Computed values

r2SCAN+rVV10 run on PtPd2Cu(0 0 1) in Cmcm, film 7.6 angstroms in thickness (remark: doubtful: it includes the strain energy of another functional's geometry) finished: surface formation energy = 2.14 J/m2
r2SCAN+rVV10 run on NbCoAl(1 0 0) in Pnma, film 12.1 angstroms in thickness finished: surface formation energy = 2.81 J/m2
r2SCAN+rVV10 run on MnRuIrGe in F-43m, (110) surface, 8.5 Å film finished: surface formation energy = 2.18 J/m2
r2SCAN+SOC run on Zr4AuGa(1 0 1) in P4/mcc, film 8.4 angstroms in thickness (remark: doubtful: it includes the strain energy of another functional's geometry) finished: surface formation energy = 1.68 J/m2
PBEsol run on SrRh2Sn2(1 0 1) in I4/mmm, film 12.3 angstroms in thickness finished: surface formation energy = 1.28 J/m2
HSE06 run on aluminum antimonide (AlSb) in P4_2/mnm, (1 0 0) facet, film 11.2 angstroms in thickness finished: surface formation energy = 0.43 J/m2
PET-OMAD-S (machine-learned potential) run on HfMoN2(0 1 0) in Pnma, film 4.5 angstroms in thickness finished: surface formation energy = 2.27 J/m2
r²SCAN run on Hf2TaRu in P4/mmm, (110) surface, 9.1 Å film finished: surface formation energy = 2.15 J/m2
LDA run on HfTiCu3(1 0 0) in P4/nmm, film 6.3 angstroms in thickness (remark: doubtful: it includes the strain energy of another functional's geometry) finished: surface formation energy = 2.73 J/m2
optPBE-vdW run on Mg3Y3RhPd2(10-10) in P-62m, film 6.3 angstroms in thickness (remark: doubtful: it includes the strain energy of another functional's geometry) finished: surface formation energy = 1.19 J/m2
PBEsol run on Sc4ZnC2Bi in P-6m2, (11-20) surface, 8.4 Å film finished: surface formation energy = 1.31 J/m2
vdW-DF-C09 run on MgLaYAg in P4mm, (110) surface, 10.6 Å film (remark: doubtful: it includes the strain energy of another functional's geometry) finished: surface formation energy = 1.21 J/m2
LDA run on Ti3ZnAl2 in P4/mmm, (110) surface, 7.9 Å film (remark: doubtful: it includes the strain energy of another functional's geometry) finished: surface formation energy = 2.10 J/m2
MACE-MPA-0 (machine-learned potential) run on Sc2Cu2Bi(1 0 1) in P4/mbm, film 5.0 angstroms in thickness finished: surface formation energy = 1.06 J/m2
r²SCAN run on BaLaBi(1 0 0) in I4/mmm, film 4.9 angstroms in thickness finished: surface formation energy = 0.61 J/m2
HSE06 run on Sr3IrN3(0001) in P6_3/m, film 10.5 angstroms in thickness (remark: doubtful: it includes the strain energy of another functional's geometry) finished: surface formation energy = 0.71 J/m2
LDA run on HfMoN(1 0 1) in P4/nmm, film 8.8 angstroms in thickness (remark: doubtful: it includes the strain energy of another functional's geometry) finished: surface formation energy = 3.60 J/m2
r²SCAN run on Ti5In6(0 0 1) in Immm, film 13.2 angstroms in thickness finished: surface formation energy = 1.39 J/m2
r2SCAN+D3(BJ) run on MgScCu2Ga2(11-20) in P-3m1, film 8.5 angstroms in thickness finished: surface formation energy = 1.75 J/m2
r2SCAN+rVV10 run on In3Ga2As4Sb in R3m, (11-20) surface, 6.4 Å film finished: surface formation energy = 0.65 J/m2
PBEsol run on MgCd2SSe2(11-20) in P3m1, film 7.8 angstroms in thickness finished: surface formation energy = 0.53 J/m2
rVV10+U run on PrCuSb2(1 0 0) in P4/nmm, film 4.3 angstroms in thickness (remark: doubtful: it includes the strain energy of another functional's geometry) finished: surface formation energy = 0.80 J/m2
HSE06 run on PdNiCu4(1 1 0) in P4/mmm, film 9.4 angstroms in thickness (remark: doubtful: it includes the strain energy of another functional's geometry) finished: surface formation energy = 1.49 J/m2
HSE06 run on Rh3Cu(10-10) in R-3m, film 7.7 angstroms in thickness (remark: doubtful: it includes the strain energy of another functional's geometry) finished: surface formation energy = 2.33 J/m2